* SbSe2 in C2/m: HSE06+SOC mean electron effective mass 0.34 m_e
* Cs2LiTlF6 in Fm-3m: DFT (r2SCAN) mean electron effective mass 0.96 m_e
* CsLiHg2Cl6 in R-3: r²SCAN+rVV10 mean electron effective mass 0.68 m_e
* rhombohedral Nb3ZrO6 in R-3: DFT (r2SCAN) mean electron effective mass 4.30 m_e
* tetragonal VTaTiO6 in P4_2nm: r²SCAN+U mean electron effective mass 5.60 m_e
* triclinic Np3PaRb2O12 in P1: DFT (r2SCAN) mean electron effective mass 6.40 m_e
* orthorhombic C2H8AgAsF6N2 in Pnma: r²SCAN+rVV10 mean electron effective mass 2.10 m_e
* C11H12O5 in P1: r²SCAN+rVV10 mean electron effective mass 2.40 m_e
* Ca3Ga2O6 in I4/mmm: DFT (r2SCAN) mean electron effective mass 0.43 m_e
* tetragonal CoK2Br5 in I4mm: r²SCAN+U+rVV10 mean electron effective mass 0.92 m_e
* orthorhombic VIBr3 in Pmn2_1: r²SCAN+U+rVV10 mean electron effective mass 4.70 m_e
* RbPb2NpBr8 in P2/m: r²SCAN+rVV10 mean electron effective mass 17.00 m_e
* trigonal AlCuNaF6 in P-31c: DFT (r2SCAN) mean electron effective mass 31.00 m_e
* monoclinic MnSe5 in P2/m: r²SCAN+rVV10 mean electron effective mass 0.58 m_e
* orthorhombic CoCO3 in Cmcm: r²SCAN+U mean electron effective mass 15.00 m_e
* monoclinic HfNpLi2O6 in P2_1/c: DFT (r2SCAN) mean electron effective mass 5.10 m_e